Simulation summary

| Compound | Symmetry | System | Functional | Remark | DOS within ~0.2 eV of EF [states/eV per atom] |
|---|---|---|---|---|---|
| Cd2Al5 | I4/mmm | (100) surface, 7.4 Å film | PW91 | doubtful | 0.486 |
| AgCu (1 1 0) | P4/nmm | thickness t = 7.9 Å | LDA | doubtful: the k-mesh, or the interpolation on it, may be too coarse | 0.351 |
| sodium iron arsenide (1 0 0) | P4/nmm | thickness t = 9.8 Å | LDA | doubtful | 0.966 |
| ordered TiSi1.5Ge0.5 (1 0 0) | C2 | thickness t = 6.4 Å | optB88-vdW | - | 0.664 |